Computed values

initial complex formed between MoOF4 and H2O2 in the gas phase before protolytic cleavage to MoO(OOH)F3 and HF, in the singlet electronic state
functional: PBE0-D3(BJ)//ωB97X-D3(BJ)
remark: not checked against measurements
H(298 K) − ΣH(free reactants, 298 K): -53.7 kJ/mol